First-principles data

compound, case, method, shortest Mo-Mo internuclear distance in the cluster [Å], d_min(O_surf) [Å], net Bader charge of the cluster [e], Hirshfeld-partitioned net spin moment on the supported cluster [μB], energy to detach the cluster from the support with its shape held frozen (positive if bound) [eV]
a 5-atom Mo cluster on bare hexagonal La2O3(0001), lowest heaped or upright form, r2SCAN+rVV10, 2.13, 2.05, 0.34, 0.2, 6.18